Experiment gives P4S4 (phase not stated) a formation enthalpy of -170.5 kJ/mol (298 K). α-P₄S₄ was studied in r2SCAN+rVV10, where its formation energy equals -0.2 eV per atom.

PbSiO₄ in I4₁/amd, No. 141 was studied in r2SCAN, where its formation energy equals -1.9 eV per atom.

Within r2SCAN+rVV10, NaZn4P3 in P4/mmm is found to have a formation energy of -0.3 eV per atom.

RaZn₂ in P6/mmm, No. 191 was studied in r2SCAN, where its formation energy equals -0.1 eV per atom.

Within vdW-DF-cx, Li4PdPt3H4 in P4mm is found to have a formation energy of -0.4 eV per atom.

SrAg₂Sb₂ in I4/mmm, No. 139 was studied in r2SCAN, where its formation energy equals -0.5 eV per atom.

Within r2SCAN, CaPd5P in P4/mmm is found to have a formation energy of -0.6 eV per atom.

Within r2SCAN+rVV10, Be(N₃)Cl in P2₁/m, No. 11 is found to have a formation energy of -0.5 eV per atom.

Within r2SCAN+D4, AlSiSe₃ in P-31m, No. 162 is found to have a formation energy of -0.7 eV per atom.

Cs4GeBr3Cl3 in R3c was studied in r2SCAN, where its formation energy equals -1.8 eV per atom.

Within r2SCAN, Pd2AgAuH2 in Cmmm is found to have a formation energy of 0.0 eV per atom.

CsSiI₃ in Pm-3m, No. 221 was studied in r2SCAN+rVV10, where its formation energy equals -0.8 eV per atom.

SrCaH2 in R-3m was studied in r2SCAN, where its formation energy equals -0.2 eV per atom.

K2TlAgF4 in P4/mmm was studied in r2SCAN, where its formation energy equals -2.2 eV per atom.

Within r2SCAN+rVV10, Tl₂Ni₃IrTe₆ in P-3m1, No. 164 is found to have a formation energy of -0.3 eV per atom.

Within PBE, Y₄Ir₃ in I-43d, No. 220 is found to have a formation energy of -0.7 eV per atom.

Within r2SCAN, As₂P₂S₄ in C2/c, No. 15 is found to have a formation energy of -0.2 eV per atom.

When Sb2S3 (Pnma) is measured, the formation enthalpy is -36 kcal/mol (298 K). Within r2SCAN, stibnite (Sb₂S₃) in Pnma, No. 62 is found to have a formation energy of -0.3 eV per atom.

Nb₂GeB₂ in P-6m2, No. 187 was studied in r2SCAN, where its formation energy equals -0.7 eV per atom.

D022 TaPt3 in I4/mmm was studied in r2SCAN, where its formation energy equals -0.8 eV per atom.

Within r2SCAN, Sc₂NH₂ in P-3m1, No. 164 is found to have a formation energy of -1.3 eV per atom.

Mo2ReAlB2 in I-4m2 was studied in r2SCAN, where its formation energy equals -0.5 eV per atom.

InTiS₂ in R-3m, No. 166 was studied in r2SCAN, where its formation energy equals -1.2 eV per atom.

Within r2SCAN, LaLu₅Ru₂Rh₂ in Cm, No. 8 is found to have a formation energy of -0.6 eV per atom.

Within r2SCAN+rVV10, Cs2Br3Cl3 in Pmc21 is found to have a formation energy of -1.3 eV per atom.

Measurements on NbO2 (I41/a) find a formation enthalpy of -796.2 kJ/mol (298 K). NbO2 in I41/amd was studied in r2SCAN, where its formation energy equals -2.7 eV per atom.

KSbTe₂ in P6₃/mmc, No. 194 was studied in r2SCAN+rVV10, where its formation energy equals -0.6 eV per atom.

Ta₅Mo₂B₄C₄ in Immm, No. 71 was studied in PBEsol, where its formation energy equals -0.7 eV per atom.

Within r2SCAN, Lu4B6O15 in R3 is found to have a formation energy of -3.1 eV per atom.

Cu₂Be₃P in R-3m, No. 166 was studied in PBEsol, where its formation energy equals 0.1 eV per atom.

Ca₂(CN₂)F₂ in P2₁/m, No. 11 was studied in HSE06, where its formation energy equals -2.2 eV per atom.

HfTe3 in Cmcm was studied in rev-vdW-DF2, where its formation energy equals -0.4 eV per atom.